{"compound": "orthorhombic Cu₂FeSiSe₄", "space_group": "Fmm2, orthorhombic", "method": "PBEsol+DMFT", "remark": "not the ground state", "largest local d moment surviving at long times in the paramagnet [μB]": 3.827, "max. d-shell μ_inst [μB]": 3.859}
{"compound": "RuCuAl", "space_group": "F-43m", "method": "HSE", "formation energy from the elements [eV atom⁻¹]": 0.23}
{"compound": "HfZr4Se7Te3", "space_group": "P3m1", "method": "HSE06+D3(BJ)", "density of states within about 0.4 eV of the Fermi energy [states/eV per atom]": 0.140}
{"compound": "tetragonal Zr₃Co₂Au intermetallic", "space_group": "P4/mmm, tetragonal", "method": "HSE", "spin polarization around the Fermi energy [%]": 30.25, "max. atomic spin moment m_s [μB]": 1.806}
{"compound": "MgRuNiGa", "space_group": "F-43m", "method": "MACE-MPA-0 (machine-learned potential)", "polycrystalline P-wave velocity [km s⁻¹]": 5.301, "transverse elastic wave velocity in the polycrystal [km s⁻¹]": 2.796, "elastic-constant Debye temperature T_D [K]": 388.1}
{"compound": "Ni2SnSb", "space_group": "Pmmn", "system": "(100) surface, 11.9 Å film", "method": "r²SCAN+rVV10", "calculated electronic band gap [eV]": 0.00}
{"compound": "orthorhombic NbSe₅ (niobium selenide)", "space_group": "Cmcm, orthorhombic", "system": "free-standing 2D crystal, 2-layer", "method": "r²SCAN+D3(BJ)", "remark": "doubtful", "WF [eV]": 4.37}
{"compound": "Sn₂S₃ (tin sulfide)", "system": "antimony-on-sulfur substitution (Sb_S) (2-fold site) in a sheet, 1 of 18 replaced", "method": "r²SCAN+D3(BJ)", "remark": "doubtful", "WF [eV]": 4.95}
{"compound": "BaSF", "space_group": "C2/m", "system": "(100) surface, 5.9 Å film", "method": "HSE", "electron affinity (EA) [eV]": 1.12}
{"compound": "Cu4Hg2Sn2SeSTe6", "space_group": "Cm", "method": "r²SCAN", "formation energy from the elements [eV atom⁻¹]": -0.22}
{"compound": "ScPd4ZnInGa", "space_group": "Immm", "method": "MS1", "remark": "doubtful: it includes the strain energy of another functional's geometry", "mixing enthalpy with respect to Immm ScPd₄ZnGa₂ and Immm ScPd₄ZnIn₂ [meV/atom]": 7.044}
{"compound": "triclinic Sr₃Pd₃Si (strontium palladium silicide)", "space_group": "P1̄, triclinic", "system": "neutral palladium-site vacancy (V_Pd) (next to 3 Si), supercell of 28 atoms", "method": "GGA-PBEsol", "density of states within about 0.4 eV of the Fermi energy [states/eV per atom]": 0.506}